First-principles data

Calculations on C4N5S3Cl3 [P21/m] with r²SCAN+rVV10 yield an electron effective mass along [101] of 1.5 m_0 and a conduction-band effective mass along b of 4.7 m_0.
Calculations on RuIr8 [I4/mmm] with r²SCAN yield a total DOS at the Fermi energy calculated with SOC of 0.77 per eV per atom and a cohesion energy calculated with SO coupling of 6.40 eV/atom.